DFT results

GGA-PBEsol run on Co (space group P6_3/mmc), uniaxial deformation normal to the (0001) planes, Poisson effect suppressed finished: stiffness of the softest long-wavelength acoustic wave (at 6% tensile strain) = 70.4 GPa, stiffness of the softest long-wavelength acoustic wave (at 9% tensile strain) = 54.0 GPa
r²SCAN run on CoAl (space group Pm-3m), [211] tensile deformation with full transverse and shear relaxation (remark: run without spin, though a magnetic state lies lower at the highest stress) finished: stiffness of the softest long-wavelength acoustic wave (at 15% tensile strain) = 22.3 GPa
r²SCAN run on CdTe (space group F-43m), pure shear stress on the (111) plane in the [-1-12] direction finished: stiffness of the softest long-wavelength acoustic wave (at 21% shear strain) = 1.6 GPa, stiffness of the softest long-wavelength acoustic wave (at 24.5% shear strain) = 0.5 GPa
r²SCAN run on SiC (space group P6_3mc), 6H, (10-10)[-12-10] shear, all other stress components relaxed finished: stiffness of the softest long-wavelength acoustic wave (at 24.5% shear strain) = 45.0 GPa
r2SCAN+rVV10 run on BN (space group P63/mmc), layered hexagonal structure, in tension along [2-1-10], other stresses relaxed finished: stiffness of the softest long-wavelength acoustic wave (at 18.8% tensile strain) = 5.9 GPa, stiffness of the softest long-wavelength acoustic wave (at 22.5% tensile strain) = 9.4 GPa